Calculated properties

compound, symmetry, method, electron Fermi-surface complexity factor calculated with the HSE06 hybrid functional, HSE06 electron effective mass along the lightest direction [m0], "m_e* (HSE06, heaviest direction) [m0]", minimum vertical separation between the two lowest conduction bands near the CBM (HSE06) [eV], assured electron Fermi-surface complexity factor N_v*K* at the HSE06 level, "assured m*_DOS,e (HSE06) [m0]"
orthorhombic BaZn2O3, "Cmc2_1, orthorhombic", DFT-HSE06, 1, 0.34, 0.35, 1.54, 1, 0.34